Crystal	Space group	Method	Mean atomic volume [Å³/atom]
cubic ZnPtGe	F-43m, no. 216	DFT-r2SCAN	17.3